Simulation summary

[DFT-r2SCAN] CaPt4As6 (C2/c, No. 15): Bader volume averaged over Ca sites = 14.1 Å3, Bader volume averaged over Pt sites = 22.9 Å3, Bader volume averaged over As sites = 18.1 Å3
[DFT-r2SCAN] Ba8PdAu2Zn (P2/m, No. 10): net magnetization = 0.00 μB/atom
[DFT-HSE06] WFe3Pt12 (P4/mmm): calculated energy band gap = 0.00 eV
[DFT-r2SCAN] Y6HfS8 (Fm-3m, No. 225): real part of the dielectric function at 633 nm = -3.2, imaginary relative permittivity (2nk) at 633 nm = 2.1
[DFT-r2SCAN] ScAl2Sn (I4/mmm): real part of the dielectric function at 633 nm = 8.1, imaginary relative permittivity (2nk) at 633 nm = 42
[DFT-r2SCAN] BaSrPdF6 (Aea2, No. 41): formation energy from the elements = -3.28 eV atom⁻¹
[DFT-r2SCAN] Mn2CuAu9 (P4/mmm): N_3d(E_F) of Mn in states/(eV·Mn atom) = 0.28, N_3d(E_F) of Cu in states/(eV·Cu atom) = 0.060, N_5d(E_F) of Au in states/(eV·Au atom) = 0.11
[DFT-r2SCAN] PbCrTcO6 (P312, No. 149): formation energy from the elements = -1.68 eV atom⁻¹